First-principles data

scheelite-type BaWO4 in I41/a, +3% biaxial strain in the (001) plane, other dimensions held by DFT (r2SCAN) -> E_strained − E_unstrained 13.15 meV per atom, average of the two in-plane principal stresses (tension taken as positive) 3.816 GPa
trigonal Fe2Si in P-3m1, (0001) plane strained biaxially by +1% by DFT (r2SCAN) (remark: doubtful) -> E_strained − E_unstrained 9.770 meV per atom, average of the two in-plane principal stresses (tension taken as positive) -2.311 GPa
monoclinic TlCdFBr2 in P21/m, (001) plane strained biaxially by +1% by r²SCAN+rVV10 -> E_strained − E_unstrained 0.508 meV per atom, average of the two in-plane principal stresses (tension taken as positive) 0.327 GPa
tetragonal NaLiCdTiO4 in I-4, (001) plane strained biaxially by -3% by CHGNet 0.3.0 (machine-learned potential) -> E_strained − E_unstrained 3.459 meV per atom, average of the two in-plane principal stresses (tension taken as positive) -1.364 GPa
tetragonal ordered Mg0.5Hg0.5Se in I-42d, +2% uniaxial deformation along [001] by DFT (r2SCAN) -> E_strained − E_unstrained 0.932 meV per atom, uniaxial stress (tension positive) 0.552 GPa
trigonal Cd2Hg4STe5 in P3m1, +1% uniaxial deformation along [1-100] by r²SCAN+SOC -> E_strained − E_unstrained 0.389 meV per atom, uniaxial stress (tension positive) 0.374 GPa
monoclinic Sr3Ca3GeO8 in C2/m, (001) plane strained biaxially by -3% by rigid-ion Morse (force field) -> E_strained − E_unstrained 21.15 meV per atom, average of the two in-plane principal stresses (tension taken as positive) -7.903 GPa
monoclinic RbSiH2 in C2, (100) plane strained biaxially by +2% by DFT (r2SCAN) -> E_strained − E_unstrained 1.158 meV per atom, average of the two in-plane principal stresses (tension taken as positive) 0.381 GPa